Compound; Space group; Case; Theory; Result
tetragonal Sr2NaLaIr; P4/mmm; in the unit cell of Sr2CaLaIr; BLYP; DOS near EF (about ±0.2 eV) 0.581 states/eV per atom
L12 TiPd3; Pm-3m; -; HISS; Fermi velocity averaged over the Fermi surface 3.288 10⁵ m/s
tetragonal VSb2; I4/mcm; (110)-plane biaxial strain: -1%; r²SCAN+D3(BJ); "DOS near EF (about ±0.2 eV) 0.678 states/eV per atom; energy relative to the unstrained structure 3.112 meV/atom; average of the two in-plane principal stresses (tension taken as positive) -2.597 GPa"
tetragonal SrRhSn; P4/nmm; -; DFT-r2SCAN; volume 25.9 A^3/atom